Relaxed structures from a DFT study of interstitial N near the interface of SiO2 on Si3N4

They can include metastable forms and reference structures, such as a clean host or a free molecule. Learned potentials proposed many of the starting structures, and made any amorphous part.

A periodic cell (H11N82O75Si97, net moment 1 μB), relaxed in r2SCAN:
265
Lattice="11.3 0 0 0 11.3 0 0.0291 0.0511 25.4063" pbc="T T T"
O 6.289 10.106 0.127
O 8.979 5.807 0.242
Si 6.865 8.588 0.214
N 1.822 6.451 0.317
N 10.713 7.786 0.316
Si 3.192 9.7 0.308
O 10.514 10.521 0.317
Si 9.603 2.171 0.656
O 4.978 5.889 0.771
N 4.168 8.331 0.8
O 11.049 2.876 0.913
N 1.647 9.235 0.87
Si 1.131 1.957 1.022
Si 6.09 4.743 1.048
N 3.757 11.107 1.098
N 8.28 3.027 1.256
Si 3.454 3.776 1.297
Si 10.009 6.514 1.253
Si 5.492 10.868 1.274
N 6.247 0.995 1.605
O 2.542 2.478 1.615
N 5.063 3.458 1.698
N 9.242 0.797 1.811
N 6.615 7.923 1.796
N 11.211 5.419 1.875
Si 1.522 6.086 1.927
Si 10.603 11.055 1.879
Si 7.759 1.533 2.066
N 0.663 0.827 2.189
N 2.707 4.912 2.32
N 7.066 5.213 2.408
Si 5.024 8.375 2.353
Si 1.296 9.139 2.571
Si 5.504 2.116 2.712
N 9.121 6.952 2.689
Si 8.017 3.833 2.758
N 10.972 9.691 2.82
N 5.203 10.011 2.794
Si 7.389 6.862 2.887
Si 3.752 10.973 2.897
N 1.477 7.488 3.046
Si 11.003 4.495 3.325
N 7.066 2.498 3.401
H 3.661 6.828 3.504
N 2.387 10.122 3.533
N 4.304 1.228 3.639
H 10.478 9.374 3.648
N 0.903 3.338 3.68
N 9.476 3.812 3.691
N 4.442 7.443 3.686
Si 0.715 1.622 3.801
Si 2.383 4.208 3.846
H 9.72 1.803 4.068
Si 9.739 6.597 4.232
N 10.458 1.222 4.438
N 11.214 5.828 4.482
N 6.9 7.363 4.566
N 2.432 5.642 4.723
Si 1.319 6.864 4.688
N 1.968 1.11 4.893
N 3.443 3.505 4.995
Si 3.526 1.841 5.111
N 8.573 5.618 5.111
N 9.981 8.03 5.138
Si 1.898 10.691 5.11
H 7.39 2.53 5.219
Si 5.299 7.206 5.152
Si 9.08 4.036 5.424
N 0.339 10.44 5.724
Si 10.283 0.326 5.831
Si 7.84 6.843 5.942
N 8.044 2.792 5.968
Si 3.325 4.982 5.954
N 4.884 5.673 6.022
N 1.853 7.683 6.176
N 9.205 7.891 6.245
H 10.974 4.881 6.308
N 3.076 10.148 6.27
N 8.906 10.737 6.389
N 5.091 8.285 6.543
H 5.553 10.684 6.487
N 10.243 4.251 6.616
N 4.167 1.544 6.707
Si 3.365 8.514 6.767
Si 4.272 11.147 7.015
Si 9.274 9.241 7.236
N 10.774 0.912 7.334
N 2.288 5.185 7.373
N 7.01 6.579 7.409
Si 0.407 10.708 7.414
Si 5.783 5.311 7.455
Si 7.463 2.567 7.568
N 6.048 3.589 7.676
Si 1.827 6.815 7.724
Si 7.911 11.012 7.809
Si 6.323 8.173 7.88
N 7.634 9.277 7.926
N 6.754 0.967 7.953
Si 4.673 2.575 8.111
N 10.804 9.407 8.09
N 1.659 0.263 8.209
Si 10.269 3.832 8.237
N 0.595 3.2 8.318
N 3.164 7.716 8.307
Si 0.543 1.541 8.46
N 8.925 2.774 8.524
Si 1.969 4.103 8.652
N 4.222 10.887 8.746
N 3.264 3.115 8.907
N 4.889 5.586 8.869
N 0.606 7.002 8.958
N 8.854 11.264 9.225
Si 5.647 0.431 9.291
Si 0.314 8.653 9.37
Si 4.276 7.058 9.458
N 5.593 8.186 9.488
Si 2.616 11.012 9.497
Si 9.399 1.548 9.643
N 10.226 4.914 9.569
H 5.261 5.026 9.629
N 5.096 1.919 9.76
N 1.756 9.576 9.94
N 11.085 1.32 10.017
H 9.339 4.976 10.048
N 1.711 4.87 10.185
Si 0.251 5.781 10.212
N 6.457 10.711 10.347
Si 3.564 2.346 10.456
N 2.418 1.039 10.726
Si 8.04 11.253 10.721
N 10.941 8.732 10.942
Si 5.859 9.187 10.863
N 8.432 1.654 11.042
H 8.814 7.12 11.04
N 3.845 6.541 11.053
Si 0.651 0.91 11.42
Si 2.921 5.063 11.38
Si 1.201 9.26 11.532
N 3.671 3.525 11.744
Si 9.988 7.589 11.79
N 11.167 6.287 11.851
O 7.04 8.786 11.944
N 4.462 9.223 11.94
Si 3.768 7.679 12.345
N 0.952 10.727 12.328
N 8.701 10.806 12.263
Si 9.081 1.218 12.546
N 2.044 8.049 12.458
N 10.781 1.64 12.64
O 2.225 5.446 12.811
O 5.63 4.777 12.928
Si 1.145 6.643 12.961
Si 7.433 9.977 13.026
N 6.085 11.103 13.075
Si 4.548 3.582 13.276
N 9.626 8.209 13.343
Si 4.603 10.286 13.35
H 10.191 9.029 13.542
O 5.425 2.285 13.625
O 3.258 11.173 13.583
O 8.052 1.66 13.748
N 4.67 7.08 13.766
Si 6.031 5.998 13.914
O 7.476 6.789 13.893
Si 1.694 10.79 13.857
Si 6.509 1.178 14.009
Si 0.131 1.938 14.166
O 1.263 3.082 14.165
O 0.812 6.902 14.538
Si 8.424 7.977 14.538
O 3.635 3.793 14.648
O 0.883 0.592 14.682
O 1.506 9.456 14.719
N 7.573 9.473 14.672
N 4.844 9.567 14.924
O 10.306 2.315 15.24
O 6.223 5.184 15.316
Si 4.517 7.935 15.262
Si 2.277 3.307 15.425
O 6.377 0.552 15.519
Si 1.521 8.037 15.476
Si 6.283 10.206 15.656
O 3.043 7.637 15.836
O 9.121 7.783 15.979
O 2.445 1.885 16.248
O 5.629 7.408 16.347
O 1.52 4.362 16.452
Si 6.337 5.978 16.717
Si 10.252 2.041 16.827
O 10.492 5.774 16.805
O 0.806 8.236 16.9
O 8.746 1.587 17.119
Si 9.309 6.785 17.235
O 0.082 0.984 17.267
O 7.827 6.108 17.345
O 6.16 9.943 17.26
Si 1.69 0.908 17.366
Si 0.217 4.68 17.412
O 1.958 10.583 17.476
O 10.599 3.377 17.638
O 5.474 5.12 17.737
Si 1.203 9.268 18.103
O 4.691 2.778 18.35
Si 7.973 1.778 18.517
O 7.284 3.245 18.599
Si 5.829 10.763 18.625
O 6.828 0.699 18.686
O 2.26 1.577 18.731
Si 5.803 3.898 18.728
O 9.697 7.486 18.657
O 11.073 9.721 18.725
O 4.371 0.151 18.758
O 0.629 5.173 18.881
Si 3.83 1.64 19.12
O 2.072 8.417 19.203
Si 9.984 8.831 19.536
O 9.075 1.432 19.64
O 8.552 9.536 19.761
O 6.026 9.832 19.941
O 5.718 4.606 20.171
O 3.802 6.539 20.158
Si 0.743 4.986 20.483
Si 2.497 7.471 20.471
O 3.934 2.116 20.658
O 1.833 3.807 20.692
Si 7.371 9.816 20.85
O 1.312 6.445 20.956
O 10.625 8.72 21.034
Si 4.802 5.606 21.052
Si 8.987 0.95 21.182
O 10.647 4.537 21.239
Si 3.12 3.236 21.49
O 7.682 11.301 21.47
O 10.265 11.339 21.556
O 2.916 8.45 21.705
O 8.957 2.378 21.941
O 5.732 6.564 21.931
O 3.964 4.543 21.955
O 7.269 8.694 22.011
Si 10.857 9.941 22.11
O 1.135 10.249 22.344
Si 10.029 3.516 22.384
O 2.644 2.437 22.786
Si 6.774 7.379 22.845
O 11.268 2.649 22.934
Si 2.207 9.195 22.944
O 8.025 6.405 23.197
O 10.127 9.462 23.463
Si 1.377 2.9 23.645
O 9.275 4.252 23.611
O 1.424 4.582 23.731
O 1.296 8.125 23.757
O 3.673 6.506 23.97
O 3.219 9.817 24.062
Si 8.266 5.277 24.346
N 6.094 7.75 24.373
Si 2.533 5.466 24.546
H 9.515 1.737 24.689
O 1.456 1.826 24.86
O 6.866 4.69 24.973
Si 9.956 9.22 25.049
Si 4.684 7.132 25.114
O 3.344 4.199 25.156
Si 1.077 7.954 25.345
O 8.433 8.841 25.302

A periodic cell (H11N82O75Si97, charge +1), relaxed in r2SCAN:
265
Lattice="11.3 0 0 0 11.3 0 0.0291 0.0511 25.4063" pbc="T T T"
O 6.322 10.118 0.106
Si 6.883 8.594 0.208
O 8.982 5.89 0.341
N 1.796 6.43 0.253
Si 3.229 9.717 0.256
O 10.498 10.567 0.314
N 10.735 7.84 0.393
Si 9.638 2.217 0.668
O 4.993 5.9 0.764
N 4.189 8.344 0.774
N 1.68 9.259 0.802
O 11.09 2.909 0.918
Si 1.155 1.972 1.029
Si 6.123 4.772 1.046
N 3.794 11.126 1.054
Si 5.527 10.886 1.246
N 8.306 3.062 1.262
Si 3.487 3.776 1.256
Si 10.014 6.59 1.364
N 6.275 1.013 1.6
O 2.571 2.485 1.628
N 5.092 3.48 1.69
N 9.273 0.843 1.846
N 6.633 7.938 1.798
N 11.205 5.469 1.946
Si 1.531 6.073 1.859
Si 10.622 11.091 1.87
Si 7.78 1.567 2.06
N 0.673 0.853 2.213
N 2.712 4.907 2.261
Si 5.035 8.39 2.329
N 7.11 5.247 2.4
Si 1.322 9.164 2.492
Si 5.524 2.135 2.7
Si 8.044 3.863 2.767
N 11.002 9.729 2.834
N 5.222 10.027 2.768
Si 3.778 10.994 2.843
Si 7.395 6.888 2.906
N 9.151 7.067 2.869
N 1.505 7.502 2.933
H 10.298 8.998 2.888
N 7.08 2.526 3.394
Si 10.99 4.585 3.403
H 3.646 6.839 3.407
N 2.406 10.138 3.456
N 4.312 1.24 3.619
N 4.409 7.455 3.645
N 0.88 3.388 3.703
N 9.506 3.809 3.697
Si 0.704 1.665 3.816
Si 2.392 4.19 3.78
H 9.688 1.659 4.087
N 10.493 1.232 4.518
Si 9.663 6.673 4.496
N 2.422 5.624 4.64
N 11.189 5.999 4.589
Si 1.391 6.906 4.552
N 6.822 7.296 4.554
N 1.958 1.101 4.888
N 3.413 3.49 4.974
Si 1.937 10.675 5.027
Si 3.528 1.831 5.092
N 8.482 5.491 5.127
Si 5.234 7.154 5.114
H 7.391 2.44 5.195
Si 9.063 3.941 5.418
N 0.391 10.291 5.652
Si 10.354 0.2 5.812
N 9.228 7.751 5.786
N 8.058 2.667 5.944
Si 3.264 4.968 5.911
Si 7.771 6.764 5.894
N 2.024 7.755 5.93
N 4.831 5.636 6.006
N 3.124 10.185 6.202
H 10.908 4.897 6.324
N 8.949 10.633 6.311
N 5.088 8.241 6.527
H 5.577 10.671 6.468
N 10.246 4.174 6.592
N 4.188 1.546 6.693
Si 3.408 8.56 6.691
Si 9.169 9.014 6.825
Si 4.305 11.153 6.998
N 2.153 5.228 7.308
Si 0.547 10.501 7.336
N 10.826 0.638 7.377
Si 5.763 5.262 7.424
N 6.995 6.526 7.389
Si 1.778 6.918 7.422
Si 7.495 2.461 7.544
N 6.091 3.55 7.669
N 7.682 9.127 7.763
Si 8.015 10.863 7.81
N 0.103 7.349 7.869
Si 6.301 8.103 7.852
N 6.846 0.848 7.957
N 10.971 8.941 7.951
Si 4.678 2.582 8.084
N 1.718 0.109 8.197
Si 10.313 3.691 8.194
N 3.029 7.759 8.24
N 0.638 3.052 8.275
Si 0.593 1.382 8.464
N 8.995 2.601 8.456
Si 1.926 4.109 8.609
N 4.256 10.846 8.728
N 4.82 5.599 8.798
N 3.288 3.189 8.868
N 8.953 11.066 9.233
Si 5.692 0.392 9.261
N 0.267 7.133 9.315
Si 4.182 7.07 9.391
N 5.539 8.176 9.446
N 10.224 4.78 9.524
Si 2.676 10.979 9.527
Si 9.446 1.406 9.613
H 5.173 5.071 9.59
N 5.095 1.885 9.693
H 9.283 5.13 9.674
Si 0.265 8.78 9.656
N 11.125 1.207 10.015
N 1.752 9.607 10.071
N 1.633 4.871 10.151
Si 0.128 5.702 10.3
N 6.485 10.647 10.308
Si 3.582 2.367 10.406
N 2.447 1.056 10.672
Si 8.075 11.138 10.715
Si 5.832 9.155 10.855
N 8.454 1.544 10.979
N 3.78 6.555 11.002
H 8.853 7.226 11.043
N 10.933 8.895 11.201
Si 2.874 5.064 11.34
Si 0.688 0.914 11.45
N 3.659 3.539 11.697
Si 1.259 9.315 11.706
N 11.132 6.296 11.915
Si 9.984 7.632 11.89
O 7.005 8.749 11.947
N 4.43 9.223 11.931
Si 3.767 7.659 12.343
N 8.697 10.748 12.28
N 1.073 10.813 12.417
Si 9.073 1.172 12.52
N 2.057 8.033 12.525
N 10.773 1.619 12.639
O 2.198 5.425 12.785
O 5.615 4.769 12.921
Si 1.139 6.63 13.005
Si 7.409 9.942 13.038
N 6.078 11.085 13.045
Si 4.524 3.578 13.252
Si 4.6 10.286 13.36
N 9.604 8.186 13.45
O 5.4 2.271 13.566
O 8.028 1.655 13.687
H 10.154 9.013 13.663
O 3.311 11.239 13.662
N 4.665 7.064 13.754
Si 6.019 5.972 13.93
O 7.457 6.776 13.936
Si 6.488 1.172 13.972
Si 1.753 10.854 13.966
Si 0.093 1.929 14.187
O 1.223 3.075 14.176
O 3.602 3.779 14.616
O 0.823 6.907 14.575
Si 8.378 7.969 14.612
N 7.538 9.469 14.689
O 0.855 0.606 14.757
O 1.57 9.473 14.751
N 4.835 9.552 14.92
O 10.246 2.288 15.24
O 6.192 5.151 15.328
Si 4.524 7.921 15.259
Si 2.253 3.31 15.429
O 6.352 0.559 15.486
Si 1.547 8.044 15.505
Si 6.258 10.217 15.668
O 3.061 7.612 15.855
O 9.055 7.817 16.064
O 2.436 1.9 16.265
O 5.655 7.399 16.326
O 1.497 4.372 16.447
Si 6.33 5.957 16.725
Si 10.219 2.048 16.838
O 10.495 5.821 16.827
O 0.813 8.255 16.912
O 8.729 1.565 17.155
O 0.069 1.025 17.302
Si 9.284 6.786 17.286
O 6.136 9.967 17.269
Si 1.674 0.934 17.395
Si 0.198 4.695 17.416
O 7.819 6.064 17.36
O 1.941 10.607 17.493
O 10.543 3.413 17.604
O 5.443 5.135 17.752
Si 1.201 9.282 18.121
O 4.677 2.781 18.34
Si 7.955 1.792 18.548
O 7.266 3.258 18.586
Si 5.815 10.774 18.647
O 6.813 0.709 18.721
Si 5.783 3.902 18.729
O 9.664 7.485 18.709
O 11.066 9.72 18.737
O 4.354 0.155 18.772
O 2.253 1.597 18.756
O 0.615 5.144 18.897
Si 3.826 1.649 19.129
O 2.083 8.42 19.2
Si 9.97 8.846 19.556
O 9.045 1.488 19.693
O 8.551 9.579 19.772
O 6.021 9.839 19.959
O 5.709 4.592 20.18
O 3.825 6.548 20.186
Si 0.748 4.982 20.5
Si 2.507 7.472 20.467
O 3.958 2.131 20.662
O 1.846 3.811 20.711
O 1.321 6.448 20.95
Si 7.369 9.841 20.864
Si 4.821 5.603 21.073
O 10.614 8.746 21.053
Si 8.964 0.989 21.231
O 10.661 4.542 21.28
Si 3.137 3.239 21.501
O 7.665 11.323 21.502
O 10.243 0.071 21.594
O 2.915 8.466 21.691
O 5.79 6.532 21.946
O 8.943 2.412 22.012
O 3.973 4.548 21.982
O 7.289 8.7 22.013
Si 10.851 9.97 22.119
O 1.132 10.279 22.34
Si 10.044 3.534 22.436
O 2.659 2.413 22.783
Si 6.819 7.379 22.846
Si 2.204 9.216 22.92
O 11.271 2.631 22.96
O 8.093 6.447 23.24
O 10.142 9.467 23.48
Si 1.395 2.877 23.64
O 9.353 4.299 23.695
O 1.446 4.562 23.703
O 1.286 8.142 23.73
O 3.694 6.515 23.953
O 3.246 9.824 24.017
Si 8.33 5.333 24.404
N 6.122 7.753 24.369
Si 2.556 5.456 24.498
H 9.543 1.754 24.714
O 1.486 1.819 24.874
O 6.918 4.732 24.988
O 3.377 4.194 25.117
Si 4.707 7.138 25.094
Si 9.969 9.247 25.06
Si 1.086 7.964 25.315
O 8.457 8.849 25.336

A periodic cell (H11N82O75Si97, charge +2, net moment 1 μB), relaxed in r2SCAN:
265
Lattice="11.3 0 0 0 11.3 0 0.0291 0.0511 25.4063" pbc="T T T"
O 6.273 10.128 0.102
Si 6.842 8.609 0.191
O 8.956 5.864 0.331
N 1.77 6.46 0.307
Si 3.18 9.724 0.273
O 10.478 10.568 0.313
N 10.692 7.851 0.399
Si 9.611 2.214 0.65
O 4.963 5.911 0.756
N 4.151 8.351 0.772
O 11.044 2.93 0.937
N 1.643 9.257 0.852
Si 1.12 2.005 1.037
Si 6.075 4.763 1.012
N 3.745 11.135 1.072
N 8.266 3.043 1.232
Si 5.478 10.888 1.245
Si 3.441 3.816 1.3
Si 9.982 6.584 1.336
N 6.231 1.012 1.597
O 2.508 2.54 1.681
N 5.049 3.485 1.692
N 6.587 7.947 1.788
N 9.247 0.843 1.851
Si 1.508 6.126 1.922
Si 10.604 11.098 1.861
Si 7.742 1.553 2.041
N 11.183 5.503 1.965
N 0.64 0.877 2.22
N 2.703 4.969 2.323
Si 4.985 8.393 2.321
N 7.069 5.23 2.367
Si 1.283 9.17 2.54
Si 5.489 2.138 2.696
Si 7.998 3.848 2.719
Si 7.34 6.865 2.847
N 9.091 7.038 2.842
N 5.18 10.025 2.774
H 10.256 9.025 2.879
N 10.962 9.754 2.859
Si 3.743 11.004 2.856
N 1.451 7.528 3.051
N 7.055 2.522 3.382
Si 10.948 4.621 3.405
H 3.623 6.802 3.359
N 2.371 10.157 3.487
N 4.283 1.246 3.625
N 4.348 7.449 3.631
N 0.841 3.442 3.735
N 9.44 3.877 3.683
Si 0.681 1.711 3.809
Si 2.354 4.245 3.824
H 9.67 1.506 3.886
N 10.453 1.347 4.502
Si 9.618 6.731 4.455
N 6.762 7.153 4.519
N 11.116 6.017 4.621
N 2.37 5.655 4.74
Si 1.312 6.918 4.694
N 1.925 1.136 4.893
N 3.397 3.513 4.967
Si 1.873 10.708 5.032
Si 3.504 1.854 5.09
Si 5.154 7.123 5.104
H 7.373 2.405 5.202
N 8.53 5.511 5.275
Si 9.039 3.891 5.386
N 9.079 7.875 5.62
N 0.313 10.382 5.669
Si 10.296 0.326 5.803
Si 7.713 6.809 5.898
N 8.022 2.677 5.955
Si 3.258 4.95 5.956
N 4.811 5.635 6.032
N 1.796 7.699 6.202
N 8.822 10.857 6.206
H 10.895 4.916 6.265
N 2.975 10.18 6.294
N 4.988 8.263 6.447
H 5.475 10.682 6.399
N 10.202 4.243 6.595
Si 8.919 9.2 6.578
N 4.146 1.563 6.689
Si 3.297 8.531 6.75
Si 4.237 11.168 6.998
N 10.832 0.826 7.325
Si 0.614 10.767 7.302
N 2.248 5.154 7.381
N 6.938 6.612 7.38
Si 5.744 5.294 7.452
Si 7.444 2.528 7.561
N 7.474 9.304 7.55
N 6.05 3.581 7.665
Si 1.836 6.78 7.731
Si 6.207 8.188 7.8
N 10.102 8.806 7.849
Si 7.928 10.987 7.753
N 6.768 0.939 7.939
Si 4.66 2.569 8.106
N 11.189 9.347 8.133
N 1.725 0.306 8.258
N 0.553 3.188 8.28
Si 10.235 3.825 8.259
N 3.155 7.718 8.29
Si 0.544 1.519 8.493
N 8.938 2.721 8.489
Si 1.952 4.078 8.673
N 4.248 10.885 8.721
N 3.255 3.101 8.908
N 4.863 5.579 8.866
N 0.695 6.95 9.029
N 8.892 11.173 9.162
Si 5.675 0.421 9.272
N 5.579 8.199 9.443
Si 4.267 7.058 9.463
Si 0.619 8.566 9.539
Si 2.688 11.04 9.55
Si 9.405 1.485 9.614
N 10.212 4.919 9.563
H 5.231 5.021 9.63
N 5.104 1.907 9.739
N 11.092 1.291 10.021
H 9.307 5.095 9.98
N 1.941 9.574 10.058
N 1.689 4.787 10.223
Si 0.256 5.733 10.262
N 6.491 10.667 10.285
Si 3.591 2.357 10.475
N 2.442 1.061 10.749
Si 8.073 11.179 10.69
Si 5.864 9.172 10.855
N 8.438 1.584 10.99
N 3.825 6.542 11.047
H 8.902 7.207 10.979
N 11.072 8.756 10.985
Si 2.927 5.047 11.402
Si 0.665 0.926 11.459
Si 1.303 9.302 11.649
N 3.704 3.53 11.748
Si 10.048 7.627 11.798
N 11.195 6.293 11.868
O 7.06 8.767 11.911
N 4.482 9.213 11.938
N 8.728 10.767 12.235
Si 3.807 7.664 12.371
N 0.992 10.771 12.379
Si 9.091 1.19 12.517
N 2.093 8.045 12.525
N 10.785 1.651 12.636
O 2.236 5.437 12.825
O 5.656 4.768 12.937
Si 1.17 6.642 13.005
Si 7.449 9.952 13.016
N 6.109 11.091 13.038
Si 4.575 3.58 13.3
N 9.658 8.224 13.344
Si 4.629 10.283 13.357
O 5.439 2.268 13.609
H 10.219 9.039 13.574
O 3.291 11.183 13.6
O 8.065 1.647 13.7
N 4.708 7.069 13.767
Si 6.073 5.986 13.925
O 7.515 6.78 13.874
Si 1.728 10.829 13.923
Si 6.527 1.163 13.988
Si 0.121 1.961 14.184
O 1.26 3.097 14.177
Si 8.451 7.967 14.54
O 3.643 3.785 14.65
O 0.817 6.915 14.564
O 0.879 0.621 14.707
O 1.522 9.476 14.742
N 7.59 9.459 14.658
N 4.871 9.56 14.918
O 10.28 2.317 15.241
O 6.26 5.183 15.326
Si 4.543 7.93 15.267
Si 2.283 3.311 15.443
O 6.406 0.539 15.492
Si 1.539 8.051 15.503
Si 6.308 10.198 15.663
O 3.064 7.637 15.826
O 9.143 7.781 15.978
O 2.454 1.887 16.256
O 5.661 7.411 16.341
O 1.532 4.368 16.465
Si 6.36 5.979 16.731
Si 10.247 2.047 16.837
O 10.518 5.795 16.822
O 0.825 8.248 16.92
O 8.75 1.581 17.142
Si 9.326 6.795 17.249
O 0.086 0.999 17.269
O 6.173 9.954 17.262
Si 1.692 0.921 17.386
Si 0.227 4.686 17.428
O 7.846 6.114 17.356
O 1.964 10.596 17.488
O 10.594 3.391 17.632
O 5.475 5.136 17.741
Si 1.212 9.284 18.125
O 4.681 2.791 18.352
Si 7.968 1.795 18.533
O 7.277 3.26 18.585
Si 5.829 10.775 18.629
O 6.83 0.708 18.7
O 2.258 1.593 18.748
Si 5.796 3.907 18.727
O 9.697 7.512 18.664
O 11.082 9.741 18.74
O 4.37 0.163 18.752
O 0.631 5.161 18.905
Si 3.83 1.649 19.127
O 2.079 8.424 19.217
Si 9.978 8.858 19.539
O 9.055 1.486 19.682
O 8.552 9.574 19.764
O 6.019 9.84 19.944
O 5.713 4.602 20.176
O 3.814 6.55 20.188
Si 0.743 4.987 20.506
Si 2.498 7.471 20.479
O 3.939 2.118 20.669
O 1.829 3.806 20.728
Si 7.365 9.842 20.849
O 1.315 6.448 20.972
O 10.606 8.745 21.045
Si 4.811 5.601 21.065
Si 8.955 0.989 21.216
O 10.649 4.547 21.278
Si 3.129 3.236 21.503
O 7.658 11.323 21.489
O 10.232 0.074 21.596
O 2.899 8.459 21.716
O 8.931 2.409 22.002
O 3.97 4.545 21.977
O 5.767 6.533 21.953
O 7.274 8.708 22.009
Si 10.829 9.968 22.11
Si 10.027 3.534 22.42
O 1.106 10.276 22.353
O 2.651 2.44 22.808
Si 6.796 7.389 22.833
Si 2.176 9.214 22.93
O 11.254 2.641 22.968
O 8.07 6.462 23.246
O 10.108 9.466 23.473
Si 1.375 2.903 23.643
O 9.322 4.292 23.683
O 1.404 4.588 23.729
O 1.257 8.149 23.759
O 3.641 6.527 23.964
O 3.198 9.837 24.042
Si 8.299 5.325 24.382
N 6.089 7.762 24.36
Si 2.504 5.481 24.53
H 9.541 1.73 24.704
O 1.465 1.855 24.892
O 6.882 4.725 24.968
Si 9.932 9.256 25.048
Si 4.671 7.149 25.082
O 3.317 4.223 25.163
Si 1.049 7.978 25.339
O 8.42 8.87 25.351
